Calculated properties

Mg6NiO8 [Fm-3m], (100) surface
functional: RPBE
adsorption energy of Cl by RPBE: -1.30 eV

(112) ordered Zr0.5Ti1.5As surface [I4mm, tetragonal], slab: large
functional: RPBE
adsorption energy of Cl by RPBE: -2.594 eV

rock-salt LaSb [Fm-3m], (100) surface
functional: RPBE
adsorption energy of Cl by RPBE: -0.74 eV

ZrNi3Si2 [C2/m], (100) surface
functional: RPBE
adsorption energy of Cl by RPBE: -1.81 eV
adsorption energy of OH by RPBE: -1.16 eV
adsorption energy of Cl less that of OH by RPBE: -0.653 eV

(001) Ti3Re2Tl surface [P4/mmm, tetragonal]
functional: RPBE
adsorption energy of Cl by RPBE: -2.22 eV
adsorption energy of OH by RPBE: -1.57 eV
adsorption energy of Cl less that of OH by RPBE: -0.648 eV

(110) La3Co4Si4 surface [I-43m, cubic]
functional: RPBE
adsorption energy of Cl by RPBE: -2.41 eV

LaMg6Ge2 [P4/mmm], (001) surface
functional: RPBE
adsorption energy of Cl by RPBE: -1.774 eV

NbAl [Cmmm], (111) surface, slab: large
functional: RPBE
adsorption energy of Cl by RPBE: -1.65 eV
adsorption energy of OH by RPBE: -1.23 eV
adsorption energy of Cl less that of OH by RPBE: -0.419 eV

(001) Hf3Ge2 surface [P4/mbm, tetragonal], slab: large
functional: RPBE
adsorption energy of Cl by RPBE: -2.92 eV

(010) YZn3 surface [Pnma, orthorhombic], slab: large
functional: RPBE
adsorption energy of Cl by RPBE: -2.40 eV
adsorption energy of OH by RPBE: -1.90 eV
adsorption energy of Cl less that of OH by RPBE: -0.495 eV

Co3FeO8 [Immm], (001) surface
functional: RPBE
adsorption energy of Cl by RPBE: 0.57 eV

(11-20) HfTiAl surface [P63/mmc, hexagonal]
functional: RPBE
adsorption energy of Cl by RPBE: -2.37 eV